Calculated properties

PET-OMat-S (machine-learned potential) run on Sc3Hf2ZrN6 (C2/m, #12) finished: bulk modulus B_0 = 219 GPa
DFT-PBEsol run on Ni3Au2In2 (R-3m) finished: bulk modulus B_0 = 142 GPa
DFT-PBEsol run on Ba2PtAs2 (C2/m, #12) finished: bulk modulus B_0 = 52 GPa
PET-OMat-S (machine-learned potential) run on Rb2CdSbH (P21/m, #11) finished: bulk modulus B_0 = 12 GPa
MACE-MPA-0 (machine-learned potential) run on Ta2Pt2SiGe (Pm, #6) finished: bulk modulus B_0 = 160 GPa
vdW-DF2 run on zinc(II) selenide (ZnSe) (Cmc21, #36) finished: bulk modulus B_0 = 46 GPa; vs measured: ZnSe (zincblende, F-43m): bulk modulus = 62 GPa (ultrasonic)
DFT (r2SCAN) run on Y3Ga2SnGe (Cm, #8) finished: bulk modulus B_0 = 75 GPa
DFT (r2SCAN) run on Cr4Ru8BeSn3 (Pm-3m, #221) (remark: not the ground state) finished: bulk modulus B_0 = 204 GPa
DFT-PBEsol run on BaAl2Ge2 (Fmmm, #69) finished: bulk modulus B_0 = 50 GPa
DFT-PBEsol run on InGaBP3 (Cm, #8) finished: bulk modulus B_0 = 94 GPa
vdW-DF-cx run on WOBr2I2 (C2/m, #12) finished: bulk modulus B_0 = 39 GPa
MACE-MPA-0 (machine-learned potential) run on YCo2Ge2 (P4/nmm, #129) finished: bulk modulus B_0 = 127 GPa
DFT-PBEsol run on Sc3RhNi2 (P4/mmm, #123) finished: bulk modulus B_0 = 129 GPa
PET-OMAD-S+D3(BJ) (machine-learned potential) run on SrMg5Te2Se4 (C2, #5) finished: bulk modulus B_0 = 58 GPa
PET-OMat-S (machine-learned potential) run on Pt3CuNiAl3 (I4mm, #107) finished: bulk modulus B_0 = 148 GPa
rVV10 run on In2ZrI6 (R-3, #148) finished: bulk modulus B_0 = 16 GPa
PET-OMat-S (machine-learned potential) run on ScNiCu (I4mm, #107) finished: bulk modulus B_0 = 111 GPa
MACE-MPA-0 (machine-learned potential) run on Ir2PdNi (R-3m, #166) finished: bulk modulus B_0 = 286 GPa
DFT (r2SCAN) run on MgZnSiGeP4 (I-4) finished: bulk modulus B_0 = 82 GPa
DFT-PBEsol run on VPt2Pd6 (Fmmm) finished: bulk modulus B_0 = 228 GPa
PET-OMAD-S (machine-learned potential) run on Ga5AlP4As2 (Pm, #6) finished: bulk modulus B_0 = 73 GPa
GFN1-xTB (tight binding) run on Si2Ge3C3 (Cm) finished: bulk modulus B_0 = 133 GPa
PET-MAD-S 1.6 (machine-learned potential) run on NaLiRa2Ag2As4 (C222, #21) finished: bulk modulus B_0 = 46 GPa
SevenNet-l3i5 (machine-learned potential) run on Co2MgSi (Immm, #71) finished: bulk modulus B_0 = 166 GPa